First-principles data

We ran PBE on a (10-11)-oriented surface of MgGeO3 ilmenite (t_film = 8.2 Å) and found that its E_vac − E_VBM is 6.0 eV.
We ran r2SCAN+D3(BJ) on HfNbSnS6 [P3m1] and found that its unit cell dimension a is 3.559 angstrom and its lattice constant c is 17.67 angstrom.
We ran SevenNet-0 (machine-learned potential) on Al5P2As3 [R3m] (remark: without LO-TO splitting) and found that its highest Γ-point phonon frequency is 403 cm-1.
When a (110)-oriented surface of SrSi2 [I41/amd] (t_film = 6.1 Å) is calculated with vdW-DF-cx, the DOS within ~0.2 eV of EF is 0.359 states/eV per atom.
We ran PET-OMat-S (machine-learned potential) on Mn5Pt3Ni4 [Pm] (remark: not the ground state) and found that its compression modulus is 127 GPa.
We ran r2SCAN on 15R-ZnS [R3m] and found that its unit cell dimension a is 3.810 angstrom and its lattice constant c is 46.74 angstrom. As measured, ZnS (R3m) has a = 3.82, c = 46.8 Å (15R, hexagonal axes).
When TiCrN2 [P4/mmm] is calculated with SevenNet-0 (machine-learned potential), the formation energy per atom is -1.1 eV atom⁻¹.
When a (110)-oriented surface of FePt2Ni [P4/mmm] (t_film = 5.8 Å) is calculated with PBE, the total magnetic moment per atom is 1.2 μB per atom.
When neutral antisite indium on the aluminum sublattice (In_Al) (site 1 of 2) in ScInAl2N4 [P2/m] (simulation box of 32 atoms) is calculated with PBEsol, the average outward displacement of the defect's nearest neighbors is 0.121 angstrom and the maximum displacement of a host atom from its unrelaxed position is 0.122 angstrom.
We ran PBE on the (0001) surface of Mg2Pt3O8 [R-3m] (9.7 Å film) (remark: doubtful: it includes the strain energy of another functional's geometry) and found that its specific surface energy is 0.7 J/m².
We ran LDA on a thin film exposing the (010) face of PdIn2 (thickness ≈ 7 Å, indexed as {100} in the underlying tetragonal cell, Sn substituted for the outermost In) (remark: doubtful) and found that its DOS within ~0.2 eV of EF is 0.481 states/eV per atom.
We ran PET-OMat-S (machine-learned potential) on CoNiSi2 [Pmm2] and found that its formation energy per atom is -0.5 eV atom⁻¹.
When Ta substituting for Zr (site 1 of 2) in HfZr3O8 [Amm2] (1 in 6) is calculated with PBE (remark: doubtful), the largest on-site spin moment is 0.330 μB.
We ran PBE on a (001)-oriented surface of wolframite-type NiWO4 (t_film = 7.4 Å) and found that its total magnetic moment per atom is 0.3 μB per atom.
When a (100)-oriented surface of CoAl6 [C2/m] (t_film = 12.9 Å) is calculated with EAM (force field), the specific surface energy is 1.3 J/m².
When a (010)-oriented surface of CaZrS3 [Pnma] (t_film = 3.7 Å) is calculated with PET-OMat-S+D3(BJ) (machine-learned potential), the specific surface energy is 0.6 J/m².
We ran LDA on a two-dimensional structure of 1T-SnSSe (1 monolayer) and found that its orientationally averaged effective hole mass (harmonic average) is 0.347 m0.
We ran PBE on neutral antisite indium on the aluminum sublattice (In_Al) (next to 4 Sb) in In3Al2AsSb4 [Cm] (simulation box of 30 atoms) and found that its average outward displacement of the defect's nearest neighbors is 0.129 angstrom and its maximum displacement of a host atom from its unrelaxed position is 0.133 angstrom.
We ran PBEsol on the neutral nitrogen interstitial (N_i) in PdPtTe2 [P-3m1] (simulation box of 36 atoms) and found that its maximum displacement of a host atom from its unrelaxed position is 0.686 angstrom.
When La2ScAlO6 [R-3] is calculated with optB88-vdW, the average volume per atom is 12 A^3/atom.
When a (100)-oriented surface of Ga2Al3P2As3 [Imm2] (t_film = 4.0 Å) is calculated with PET-OMat-S+D3(BJ) (machine-learned potential), the specific surface energy is 0.8 J/m².
We ran GLLB-SC on a (11-20)-oriented surface of CdZn2SeTe2 [P3m1] (t_film = 4.3 Å) and found that its calculated VBM–CBM gap is 3.8 eV.
We ran MS2 on W substituting for Nb in HfTaNbC3 [I4mm] (1 in 5) (remark: doubtful: it includes the strain energy of another functional's geometry) and found that its substitution energy is 1.6 eV.
We ran PBEsol on a neutral vacant copper site (Va_Cu) in IrCu [P4/mmm] (simulation box of 32 atoms) and found that its DOS within ~0.4 eV of EF is 1.370 states/eV per atom.